DFT results

* bare (110) face of In0.5Ga0.5As, surface As atom (bonded to 2 Ga and In; 0.2 Å below the surface's top heavy atom; one of 3 alike): PBEsol ΔSCF on r2SCAN+rVV10 geometries (remark: its lab check passed, but had no case like this; the alloy is an ordered stand-in) core-level As 3d5/2 binding-energy shift (relative to the substrate's own line) -0.17 eV
* isolated neutral Zr–Re atom pair, lowest-energy state found, zero impact parameter, as a function of c.m. collision energy: scalar-relativistic ωB97M-V (remark: not checked against measurements; lacks spin-orbit coupling, which matters here) distance of closest approach (at 1 eV) 1.739 Å, distance of closest approach (at 3 eV) 1.669 Å, distance of closest approach (at 10 eV) 1.538 Å, distance of closest approach (at 30 eV) 1.375 Å, distance of closest approach (at 100 eV) 1.154 Å
* one V atom on free-standing monolayer 1H-WS2 with one W vacancy: HSE06+rVV10 on r2SCAN+rVV10 geometries (remark: not checked against measurements; leaving the opening costs more) barrier to pass through the sheet from its deepest site 5.99 eV
* bare (110) face of RuAl, surface Al atom (bonded to 6 Ru and 4 Al, and to Cl and P of the adsorbate; level with the adsorbate-free surface's top heavy atom; one of 2 alike) beside reacted PCl3 (split into P (on Al and Ru) and 3 × Cl (on Al and Ru)), coverage = 1.00/nm2: r2SCAN ΔSCF on r2SCAN+rVV10 geometries (remark: its lab check passed, but had no case like this; its calibration, in a metal, may not carry over; other products may be lower) core-level Al 2p3/2 binding energy (from the Fermi level, calibrated to one measured line) 72.74 eV
* hexagonal tungsten monocarbide (WC) (P-6m2), freestanding NW (wire axis ∥ [2-1-10], D = 1.09 nm), 26-atom W13C13 repeat unit, competing spin configuration, largest moment 0.24 μB, sum of moments 0.24 μB: r2SCAN (remark: magnetic here, unlike the bulk, perhaps spuriously; functionals differ widely on its moments; its moments gain little, and may vanish with more k-points) relative energy per 26-atom cell (above its spin state with moments of up to 0.22 μB that sum to 0.35 μB) -0.001 eV
* wurtzite ZnO (P63mc), Na on Zn's site next to a vacancy of O, charge +1: r2SCAN (remark: such values missed their lab check) initial-state O 1s binding-energy shift from the perfect crystal (one atom 2.6 Å from the defect's centre) -0.44 eV, initial-state O 1s binding-energy shift from the perfect crystal (mean over 2 atoms 2.7 Å from the defect's centre) -0.52 eV, initial-state O 1s binding-energy shift from the perfect crystal (one atom 3.1 Å from the defect's centre) 0.61 eV, initial-state O 1s binding-energy shift from the perfect crystal (mean over 3 atoms 3.4 Å from the defect's centre) 0.70 eV, initial-state O 1s binding-energy shift from the perfect crystal (mean over 2 atoms 3.8 Å from the defect's centre) 0.68 eV, initial-state O 1s binding-energy shift from the perfect crystal (one atom 4.0 Å from the defect's centre) 0.72 eV
* low-k organosilicate glass (SiCOH) with a 2:3 CH3:Si ratio (Si27C18O45H54 supercell), reaction Si-O + H2S → Si-SH + H-O of one molecule with one Si-O bond, for the bond with the lowest-energy transition state found: rev-vdW-DF2 on r2SCAN+rVV10 geometries (remark: barely checked against measurements; the glass is a bond-switching model; probably about 0.2 eV too low, to judge by coupled cluster on molecules) activation barrier (from the molecule's lowest state beside the bond) 1.66 eV
* the reaction CC(CF3)O* → CF3CO* + C* on Ru(0001): harmonic transition-state theory on r2SCAN+rVV10//rev-vdW-DF2 (remark: the same calculation in rev-vdW-DF2 missed its lab check on barriers) log10 of the forward rate constant in s⁻¹ (200 °C) 7.2, log10 of the forward rate constant in s⁻¹ (300 °C) 8.2, log10 of the forward rate constant in s⁻¹ (400 °C) 8.9, log10 of the backward rate constant in s⁻¹ (300 °C, per site at unit coverages) 5.9
* MoO(OH)I2_ads on molybdenum (110): rev-vdW-DF2 shortest bond from adsorbate Mo to surface Mo 2.37 Å, shortest bond from adsorbate I to surface Mo 2.82 Å, shortest bond from adsorbate O to surface Mo 2.06 Å, longest Mo-I bond length within the adsorbate 3.21 Å, longest Mo-O bond length within the adsorbate 2.33 Å, O-H bond length within the adsorbate 0.98 Å
* amorphous phase of In-Ga-Zn-O with 2:3:1 cation stoichiometry, O atom (bonded to 3 In and 1 Ga at 1.94 to 2.33 Å), pristine, quenched model 2: r2SCAN with semicore states (remark: such values missed their lab check; a learned potential made the glass; the sign means little, as η is near 1) quadrupole coupling C_Q of ¹⁷O -2.12 MHz
* cubic titanium(IV) carbide (TiC) (Fm-3m), vacancy-mediated migration of cobalt, at a C lattice site with a paired C vacancy, rich limits bounded by the pure elements or by spontaneously forming vacancies, no competing compounds included: optB86b-vdW on r2SCAN geometries (remark: the same calculation in r2SCAN missed its lab check; a lower path may be missing; diffusion in real samples may be far faster) activation energy of diffusion with equilibrium vacancies (Ti-rich) 2.12 eV, activation energy of diffusion with equilibrium vacancies (C-rich) 2.98 eV
* amorphous InGaZnO4 generated with a cooling rate of 3 K/ps, O atom (bonded to 2 In and 1 Ga at 1.84 to 2.16 Å), pristine, quenched model 2: LAK on r2SCAN geometries (remark: such values missed their lab check; a learned potential made the glass) quadrupole coupling C_Q of ¹⁷O 4.46 MHz
* the reaction SiCl3CH3* → CH3* + SiCl3* on Ni(111): r2SCAN+rVV10//rev-vdW-DF2 (remark: not checked against measurements) reaction energy (each species adsorbed separately) -0.77 eV
* Σ25 (430)[001] symmetric tilt grain boundary in rock-salt MgO: r2SCAN (remark: not checked against measurements; may depend on the cell's size) work of separation to the crystal's plain, relaxed faces 2.85 J/m²
* interstitial H in amorphous In-Ga oxide (In:Ga = 1:2), charge -1, as a hydroxyl whose O is bonded to Ga at 1.85 Å, In at 2.25 Å, with the next O 1.99 Å from H: r2SCAN (remark: a learned potential made the glass; this method's wavenumbers just missed their lab check) harmonic O-H stretch wavenumber 3569 cm-1, O-H bond length 0.973 Å, Bader charge of H 0.61 e
* SiIN(CH3)2* → SiN(CH3)2* + I* on the Si-terminated C54-TiSi2(111) surface: optB88-vdW//rev-vdW-DF2 (remark: not checked against measurements) reaction energy (each species adsorbed separately) 0.17 eV